{"compound": "B2 nickel monoaluminide", "space_group": "Pm-3m", "system": "(110) face, 12.3 Å film", "method": "WC", "electronic DOS in a window of about ±0.2 eV centered on the Fermi energy [states/eV per atom]": 0.492}
{"compound": "PtBi2", "space_group": "I4/mmm", "system": "(100) surface, 8.5 Å film", "method": "LDA", "electronic DOS in a window of about ±0.2 eV centered on the Fermi energy [states/eV per atom]": 0.490}
{"compound": "PtCoGeSi", "space_group": "P21", "system": "(100) face, 4.8 Å film", "method": "PBE", "electronic DOS in a window of about ±0.2 eV centered on the Fermi energy [states/eV per atom]": 0.872}
{"compound": "MoSiO4", "space_group": "Cmmm", "system": "(100) face, 12.7 Å film", "method": "LDA", "electronic DOS in a window of about ±0.2 eV centered on the Fermi energy [states/eV per atom]": 0.183}
{"compound": "orthorhombic copper monotelluride", "method": "r²SCAN", "electronic DOS in a window of about ±0.2 eV centered on the Fermi energy [states/eV per atom]": 0.376, "Fermi velocity averaged over the Fermi surface [10⁵ m/s]": 6.907}
{"compound": "tetragonal lanthanum dicarbide", "system": "(001) face, 13.1 Å film", "method": "LDA", "electronic DOS in a window of about ±0.2 eV centered on the Fermi energy [states/eV per atom]": 0.322}
{"compound": "ordered W0.5Mo0.5N", "space_group": "P3m1", "system": "(11-20) face, 4.4 Å film", "method": "r2SCAN+rVV10", "electronic DOS in a window of about ±0.2 eV centered on the Fermi energy [states/eV per atom]": 0.382}
{"compound": "lanthanum rhodium silicide LaRhSi3", "space_group": "I4mm", "system": "(100) face, 6.4 Å film", "method": "PBEsol", "remark": "doubtful: the k-mesh, or the interpolation on it, may be too coarse", "electronic DOS in a window of about ±0.2 eV centered on the Fermi energy [states/eV per atom]": 0.420}